DFT results

- Sc4CO3 (space group Pm-3m): r²SCAN partial DOS of Sc 3d states at EF per eV and Sc atom 0.51, partial DOS of C 2p states at EF per eV and C atom 0.093, partial DOS of O 2p states at EF per eV and O atom 0.047
- Ga5CuS8 (space group C2, monoclinic): r²SCAN occupied S 3p band center relative to the valence band maximum -3.59 eV
- Ba2SrYS4 (space group P2/m): r2SCAN+rVV10 visible transmittance T_vis at a film thickness of 10 nm 96 %, width of the photon-energy range with hyperbolic dispersion 0.00 eV, ⟨ε2^inter⟩ (800–2500 nm) 0.59
- CdAs2 (space group I4122): r2SCAN+rVV10 elastic shear modulus 21.9 GPa, Young's modulus 57.0 GPa, Poisson ratio (ν) 0.30, crystallographic density Dx 5.83 g/cc, bulk modulus of elasticity 46.7 GPa, AU 3.1; vs lab value: density 5.64 g/cm³ (tetragonal)